Formula & System & Theory & Remark & ¹¹⁹Sn isotropic hyperfine parameter [MHz] & Anisotropic ¹¹⁹Sn hyperfine coupling constant b (A∥ = a + 2b) [MHz] \\
\hline
rutile SnO$_{2}$ & N$_{\mathrm{O}}$ center, charge +1, spin 1, about Cs symmetry, nucleus: Sn with 5 O at 2.00 to 2.07 Å and 1 N at 2.16 Å, 2.16 Å from the atom with the most spin & r2SCAN on HSE06 geometries & this charge is never the stable one; the isotropic part lacks core polarization & 226 & 3.85 \\